First-principles data

With SCAN, we obtain for MgCu2-type CePt2 an enthalpy of formation of -1.2 eV atom⁻¹. With DFT (r2SCAN), we obtain for bixbyite In2O3 (Ia-3) an enthalpy of formation of -1.8 eV atom⁻¹. In the lab, it shows a formation enthalpy of -926 kJ/mol, or -1.92 eV/atom (bixbyite).